Calculated properties

Task: estimate the PBEsol result for Hf2ZrCN2 [P-3m1, #164].
Answer: ρ(300 K) 13 uOhm cm

Q: What does PBEsol give for Ti [Fm-3m] (remark: doubtful)?
A: The ρ(300 K) is 36 uOhm cm.
Experimentally, Ti (P63/mmc) has a resistivity of 41.7 μΩ cm (298 K, conductivity).

Task: estimate the PBEsol result for NiAgCu2 [P4/mmm].
Answer: ρ(300 K) 3 uOhm cm

Task: estimate the PBEsol result for antiperovskite Ti3InC [Pm-3m] (on the lattice of Ti3AlC).
Answer: ρ(300 K) 38 uOhm cm

Task: estimate the PBEsol result for Cu.
Answer: ρ(300 K) 2 uOhm cm
When it is measured, the resistivity is 1.72 μΩ cm (fcc, 293 K).

Q: What does PBEsol give for Li [Fm-3m] (+2.4% biaxial strain in the (110) plane)?
A: The ρ(300 K) is 9 uOhm cm.
In the lab, unstrained Li (bcc, Im-3m) shows a resistivity of 8.55 μΩ cm (273 K).

Task: estimate the PBEsol result for blue gold (AuIn2) ((001) biaxial strain, ε = -1%).
Answer: ρ(300 K) 7 uOhm cm
When unstrained AuIn2 (Fm-3m) is measured, the resistivity is 6.3 μΩ cm (273 K).

Q: What does r2SCAN give for B2 MgY?
A: The ρ(300 K) is 31 uOhm cm.

Q: What does PBEsol give for Ba [Im-3m, #229] (P = 1.5 GPa)?
A: The ρ(300 K) is 32 uOhm cm.
When Ba (Im-3m) at ambient pressure is measured, the resistivity is 34 μΩ cm (298 K).

Q: What does r2SCAN give for TaN [P63/mmc]?
A: The ρ(300 K) is 26 uOhm cm.
In the lab, TaN (hexagonal) shows a resistivity of 128 μΩ cm (298 K).

Q: What does r2SCAN give for rock-salt LuS [Fm-3m, #225] ((001) biaxial strain, ε = -0.75%)?
A: The ρ(300 K) is 29 uOhm cm.

Task: estimate the PBEsol result for intermetallic Zr2Ni [I4/mcm, #140].
Answer: ρ(300 K) 66 uOhm cm